Task: estimate the r²SCAN result for trigonal CsTh2Te3 in P-3m1.
Answer: volume 37.9 Å³ per atom

Task: estimate the r²SCAN result for tetragonal Y16CuSi11 in P-4.
Answer: bulk modulus 71 GPa